AgAuBa2O4 (C2/m) / MACE-MPA-0 (machine-learned potential) (remark: without LO-TO splitting) / maximum zone-center phonon frequency (no LO-TO splitting) 534 cm-1
ClH2I3Lu2 (P3m1) / rVV10 (remark: without LO-TO splitting) / maximum zone-center phonon frequency (no LO-TO splitting) 985 cm-1
PtSiSn2Sr (I4mm) / HSE06 (remark: without LO-TO splitting) / maximum zone-center phonon frequency (no LO-TO splitting) 358 cm-1
CuLa4Mg (P4/mmm) / GGA-PBEsol (remark: without LO-TO splitting) / maximum zone-center phonon frequency (no LO-TO splitting) 196 cm-1
Hg5S5TeZn (Cm), with the lattice vectors of Pb5ZnS5Te / GGA-PBEsol (remark: without LO-TO splitting) / maximum zone-center phonon frequency (no LO-TO splitting) 320 cm-1
Ga3SbN3As (P3m1) / HSE06 (remark: without LO-TO splitting) / maximum zone-center phonon frequency (no LO-TO splitting) 734 cm-1
CFeY2Zn (P4/mmm), +3.6% uniaxial deformation along [110], cell otherwise fixed / GGA-PBEsol (remark: without LO-TO splitting) / maximum zone-center phonon frequency (no LO-TO splitting) 746 cm-1
SrCa5Se6 (C2/m) / PET-OMat-S (machine-learned potential) (remark: without LO-TO splitting) / maximum zone-center phonon frequency (no LO-TO splitting) 235 cm-1
AsGa5PSb3 (R3m), with the lattice vectors of In5PAsSb3 / GGA-PBEsol (remark: without LO-TO splitting) / maximum zone-center phonon frequency (no LO-TO splitting) 268 cm-1
Lu3S2Sb2Y (Cm) / GGA-PBEsol (remark: without LO-TO splitting) / maximum zone-center phonon frequency (no LO-TO splitting) 267 cm-1
ScPtAg (I4mm) / GGA-PBEsol (remark: without LO-TO splitting) / maximum zone-center phonon frequency (no LO-TO splitting) 237 cm-1
HgSnYb (P6_3mc), under biaxial strain of -1% in the (0001) plane / MACE-MPA-0 (machine-learned potential) (remark: without LO-TO splitting) / maximum zone-center phonon frequency (no LO-TO splitting) 138 cm-1
AlCrNiTi (F-43m), +2.4% axial strain in the [001] direction / r²SCAN (remark: without LO-TO splitting) / maximum zone-center phonon frequency (no LO-TO splitting) 321 cm-1
TaVSiC3 (P3m1) / GGA-PBEsol (remark: without LO-TO splitting) / maximum zone-center phonon frequency (no LO-TO splitting) 752 cm-1
CaScZn4 (Pmmm), under biaxial strain of -1% in the (001) plane / GGA-PBEsol (remark: without LO-TO splitting) / maximum zone-center phonon frequency (no LO-TO splitting) 244 cm-1
CdNbPt2 (P4/mmm) / optB88-vdW (remark: without LO-TO splitting) / maximum zone-center phonon frequency (no LO-TO splitting) 223 cm-1